First-principles data

[HSE06 on r2SCAN geometries] In2O3:Ti (Ia-3, [Ti] = 9.5×10²⁰ cm⁻³, 3.12% of In sites), neutral dopant in a periodic supercell, site coordinated by 6 O, undoped r2SCAN lattice parameters, site symmetry 2, without SOC (remark: not checked against measurements; another form is close in energy, and other methods may prefer it): mean energy of the second-lowest Ti d level in the conduction band (above the valence band edge) = 5.29 eV, bottom of the second-lowest Ti d level in the conduction band (above the valence band edge) = 5.27 eV, top of the second-lowest Ti d level in the conduction band (above the valence band edge) = 5.31 eV, filling of the second-lowest Ti d level in the conduction band = 0.0 %, share on Ti of the second-lowest Ti d level in the conduction band = 43 %
[LAK on r2SCAN geometries] ZnO (P63mc) with Ti on 2.08% of the Zn sites (8.8×10²⁰ cm⁻³), periodic array of neutral dopants, at the undoped r2SCAN lattice, no spin-orbit coupling (remark: not checked against measurements): mean energy of the second-lowest Ti d level in the conduction band (above the valence band edge) = 4.06 eV, bottom of the second-lowest Ti d level in the conduction band (above the valence band edge) = 3.79 eV, top of the second-lowest Ti d level in the conduction band (above the valence band edge) = 4.34 eV, filling of the second-lowest Ti d level in the conduction band = 0.0 %, share on Ti of the second-lowest Ti d level in the conduction band = 53 %